| compound | space group | system | functional | remark | surface energy σ [J/m²] |
|---|---|---|---|---|---|
| Ba8La(100) | I4/mmm | 6.3 Å thin film | WC | doubtful: it includes the strain energy of another functional's geometry | 0.62 |
| Rh2Ga2Ge | P-3m1 | (10-10) surface, 3.6 Å film | r²SCAN | - | 1.58 |
| In2PAs(110) | Pmn2_1 | 8.2 Å thin film | HISS | doubtful: it includes the strain energy of another functional's geometry | 0.92 |
| HfNiGe(11-20) | P6_3mc | 8.1 Å thin film | WC | doubtful: it includes the strain energy of another functional's geometry | 2.47 |
| ZrTiN | C2/m | (010) surface, 7.9 Å film | r²SCAN+rVV10 | - | 2.54 |
| Mg3Ag3Zn2(010) | Immm | 11.2 Å thin film | r²SCAN | - | 0.86 |
| LiCeCu2P2(11-20) | P-3m1 | 4.0 Å thin film | r²SCAN | doubtful: it includes the strain energy of another functional's geometry | 1.01 |
| BaPd2Ga | P63/mmc | (11-20) surface, 8.8 Å film | GGA-PBEsol | - | 0.91 |